Computed values

amorphous SiO2 surface with an OH density of 4.1 nm⁻², reaction [C2H2N3]* + MoCl5 → Cl* + [C2H2N3]MoCl4 at a full inhibitor layer of 1,2,4-triazole (bound by triazole + OH* → C2H2N3* + H2O; 3.4 per nm²), 1.45 nm² surface unit cell, gas-phase pressure of 10 Pa / transition-state theory on optB88-vdW//r²SCAN+rVV10 (remark: not checked against measurements; one patch of a glass that a learned potential made; the slab has a lower form; with estimated vibrations) / log10(net TOF / s⁻¹) at 250 °C, without competing reactions: 0.6 / log10(net TOF / s⁻¹) at 400 °C, without competing reactions: 0.5 / log10(net TOF / s⁻¹) at 550 °C, without competing reactions: 0.1